Computed values

HISS gives an As vacancy with added Cl near the Al<sub>2</sub>O<sub>3</sub>/As-terminated In<sub>0.5</sub>Ga<sub>0.5</sub>As(001) interface (1.1 Å beneath the top (001) surface of In<sub>0.5</sub>Ga<sub>0.5</sub>As, As-terminated, in contact with Al<sub>2</sub>O<sub>3</sub>, interface 1) (remark: one site in one model; one charge is only metastable; the glass itself may hold the carrier; includes a wider rearrangement of the stack; its depth differs with its charge; the same calculation in HSE06 missed its lab check) an E(+2/0) − E<sub>V</sub>, with E<sub>V</sub> of In<sub>0.5</sub>Ga<sub>0.5</sub>As of 0.87 eV.

HISS predicts that an In vacancy in the interfacial region of pseudomorphic In<sub>0.5</sub>Ga<sub>0.5</sub>As on InP(001) (0.8 Å from interface 1 on the InP side, at a site with 2 As and 2 P nearest neighbours) (remark: one site in one model; a metastable level in HSE06; the defect moves or rebonds away from this site; a broken-symmetry spin state; the same calculation in HSE06 missed its lab check) has an E(0/-1) − E<sub>V</sub>, with E<sub>V</sub> of In<sub>0.5</sub>Ga<sub>0.5</sub>As of 0.51 eV.

HISS predicts that an As vacancy in the interfacial region of pseudomorphic In<sub>0.5</sub>Al<sub>0.5</sub>As on In<sub>0.5</sub>Ga<sub>0.5</sub>As(001) (3.7 Å from interface 1 on the In<sub>0.5</sub>Ga<sub>0.5</sub>As side, at a site with 2 Ga and 2 In nearest neighbours) (remark: one site in one model; a metastable level in HSE06; the same calculation in HSE06 missed its lab check) has an E(+3/+2) − E<sub>V</sub>, with E<sub>V</sub> of In<sub>0.5</sub>Ga<sub>0.5</sub>As of 0.16 eV.